Simulation summary

[DFT-PBEsol] half-Heusler LiAlGe: formation energy = -0.30 eV per atom
[PET-OMat-S (machine-learned potential)] Mg₂IrAl₃ in P6₃/mmc: formation energy = -0.44 eV per atom
[DFT (LDA)] ZrNi4Au in F-43m: formation energy = -0.50 eV per atom
[DFT-HSE06] VTaCB in P-6m2 (remark: doubtful: it includes the strain energy of another functional's geometry): formation energy = -0.26 eV per atom
[DFT (LDA)] Y2H2SOSe2 in Pm: formation energy = -1.72 eV per atom
[DFT (LDA)] ZrNbW₂C₂ in Pm (remark: doubtful: it includes the strain energy of another functional's geometry): formation energy = -0.38 eV per atom
[LAK] Pd2Sn3 in P-3m1: formation energy = -0.14 eV per atom
[DFT-PBEsol] SrTa₂Pt₂ in I4/mmm: formation energy = -0.31 eV per atom
[optB88-vdW] RbInS₂ in I4/mcm: formation energy = -1.18 eV per atom
[MACE-MPA-0 (machine-learned potential)] SnPb₃Ge₈ in Cm: formation energy = 0.15 eV per atom
[DFT-HSE06] Ga3AlNAs3 in Pm: formation energy = -0.38 eV per atom
[SCAN] WGeSi in C2/m (remark: doubtful: it includes the strain energy of another functional's geometry): formation energy = -0.08 eV per atom
[MACE-MPA-0 (machine-learned potential)] Ba₂IrZnN in P4/mmm: formation energy = -0.33 eV per atom
[DFT (LDA)] InBiS₂ in R3m: formation energy = -0.41 eV per atom
[SevenNet-l3i5 (machine-learned potential)] WMoIrPt in Pmmm: formation energy = -0.27 eV per atom
[DFT-HSE06] Cu₃Te₂ in P4mm: formation energy = -0.14 eV per atom